Within rev-vdW-DF2, the transition state for H diffusion into Si-terminated PtSi(011) (axes b < a < c, the most weakly bound atom of an adsorbed layer of 10.1 H atoms/nm² (8 per cell), with the others left on the surface, between its most stable site on the surface and that up to 2.37 Å deep) is found to have a Δr_max of the host atoms (due to all H in the cell) of 0.29 angstrom and a total host strain energy E_strain from all H atoms in the cell of 0.63 eV.
Within rev-vdW-DF2, the B/Mo(111) penetration TS (B coverage 1.9 × 10¹⁴ cm⁻², lowest-energy adsorption site ↔ lowest-energy subsurface site no deeper than 2.15 Å) (remark: a whole plane shifted sideways, so it may depend on the slab's size) is found to have a maximum displacement of the host atoms of 0.62 angstrom and a deformation energy E_def of the host lattice of 2.65 eV.